Simulation summary

Calculations on the reaction C2H4(g) → C2H4* (addition to dangling bonds; one C atom bonds to each site) at the two atoms of one dimer (bare Si and bare Si) on Si(001)-(2×1) with all other surface sites capped by H (2.36 nm² slab cell) with transition-state theory on r²SCAN+rVV10 (remark: this method missed its lab check on barriers) yield a log10(rate/s⁻¹) per free site from the gas at 1 Torr, 800 °C of 4.4, a log10(rate/s⁻¹) per free site from the gas at 1 Torr, 1000 °C of 4.1, a base-10 logarithm of the rate constant (s⁻¹) at 400 °C, with the adsorbed state as the initial state of 11.8, a base-10 logarithm of the rate constant (s⁻¹) at 600 °C, with the adsorbed state as the initial state of 11.9, a base-10 logarithm of the rate constant (s⁻¹) at 800 °C, with the adsorbed state as the initial state of 12.0 and a base-10 logarithm of the rate constant (s⁻¹) at 1000 °C, with the adsorbed state as the initial state of 12.0.